DFT results

According to DFT (r2SCAN), the (110) surface plane of AgPtLa2Mg4 in Amm2, #38 (9.7 Å slab) has a nearest-neighbor distance averaged over all atoms of 2.794 Å, a film thickness (nucleus to nucleus) of 9.310 Å and a closest atom–atom distance of 2.566 Å.
At the DFT (r2SCAN) level, the (11-20) surface plane of Al6Au3Co in P3m1, #156 (4.2 Å slab) shows a nearest-neighbor distance averaged over all atoms of 2.497 Å, a film thickness (nucleus to nucleus) of 2.337 Å and a closest atom–atom distance of 2.359 Å.
At the DFT (r2SCAN) level, the (11-20) surface of TiPd4Al3 in R-3m (6.5 Å film) shows a nearest-neighbor distance averaged over all atoms of 2.595 Å, a film thickness (nucleus to nucleus) of 4.515 Å and a closest atom–atom distance of 2.533 Å.
According to DFT (r2SCAN), the (100) surface plane of IrSr2O3 in Immm, #71 (5.5 Å slab) has a nearest-neighbor distance averaged over all atoms of 2.121 Å, a film thickness (nucleus to nucleus) of 3.712 Å and a closest atom–atom distance of 1.914 Å.